Simulation summary

[HSEsol] Sn3Mo2Sb in Fmm2, No. 42: density of states within about 0.2 eV of the Fermi energy = 0.316 states/eV per atom
[r2SCAN+rVV10] CuAuMg2 in P4/mmm, No. 123: density of states within about 0.2 eV of the Fermi energy = 0.272 states/eV per atom, average electron speed at the Fermi level = 11.79 10⁵ m/s
[DFT-PBEsol] Zn3GaO4 in I-42m: density of states within about 0.2 eV of the Fermi energy = 0.102 states/eV per atom
[r2SCAN+SOC] VZr2 in P6/mmm: density of states within about 0.2 eV of the Fermi energy = 0.775 states/eV per atom, largest atomic spin magnetic moment = 1.891 μ_B, highest atom-resolved orbital moment mL in absolute value = 0.045 μ_B
[rSCAN] Sr2Mg2SiGe in P4mm: density of states within about 0.2 eV of the Fermi energy = 0.049 states/eV per atom
[mBEEF] AuIn2 in P4/nmm: density of states within about 0.2 eV of the Fermi energy = 0.355 states/eV per atom
[DFT (LDA)] MoZrN in P4/nmm, No. 129, uniaxial strain ∥ [110]: -1%: density of states within about 0.2 eV of the Fermi energy = 0.432 states/eV per atom
[WC] In4AuCu in P4/mmm, No. 123: density of states within about 0.2 eV of the Fermi energy = 0.344 states/eV per atom
[DFT-HSE06] white tin (tin), (110) plane strained biaxially by -1%: density of states within about 0.2 eV of the Fermi energy = 0.412 states/eV per atom, average electron speed at the Fermi level = 14.43 10⁵ m/s, strain energy Es = 1.598 meV atom⁻¹, mean in-plane stress (negative in compression) = -1.023 GPa
[rev-vdW-DF2] HfZr2TiN4 in Pmm2: density of states within about 0.2 eV of the Fermi energy = 0.370 states/eV per atom
[DFT (LDA)] Zn4AuCu3 in P4/mmm, No. 123, in the unit cell of Pt3AuZn4: density of states within about 0.2 eV of the Fermi energy = 0.260 states/eV per atom
[PBEsol+SOC] Ir2NiGa in P4/mmm: density of states within about 0.2 eV of the Fermi energy = 0.787 states/eV per atom
[SCAN] δ-tungsten mononitride, sheared by +1.5% between the [0001] and [1-100] axes: density of states within about 0.2 eV of the Fermi energy = 0.480 states/eV per atom, average electron speed at the Fermi level = 7.506 10⁵ m/s, strain energy Es = 0.991 meV atom⁻¹, shearing stress = 2.036 GPa
[DFT-PBEsol] ZnAu4Li3 in P4/mmm, No. 123: density of states within about 0.2 eV of the Fermi energy = 0.265 states/eV per atom
[r2SCAN+D3(BJ)] Al3CuTi2 in R-3m, No. 166, (11-20) plane strained biaxially by +1.5%: density of states within about 0.2 eV of the Fermi energy = 0.465 states/eV per atom, spin polarization near the Fermi level = -40.67 %, largest atomic spin magnetic moment = 0.812 μ_B, strain energy Es = 6.200 meV atom⁻¹, mean in-plane stress (negative in compression) = 4.347 GPa
[r2SCAN+D3(BJ)] BiSbTe in C2/m, No. 12, at 1 GPa: density of states within about 0.2 eV of the Fermi energy = 0.131 states/eV per atom